DFT results

compound, case, theory, remark, mean Bader charge of the cations in cation layer 7 from the higher-vacuum-level face [e]
vacuum-separated ZrO2 (011) slab containing 7 cation layers and constructed from the monoclinic structure (space group P21/c), clean surface, r2SCAN+rVV10, not checked against measurements, 2.60